Calculated properties

1. HfCo6Si6 (hafnium cobalt silicide) (P6/mmm, no. 191), (10-11) surface, thickness t = 7.3 Å: DFT (PBEsol) E_surf 2.32 J m-2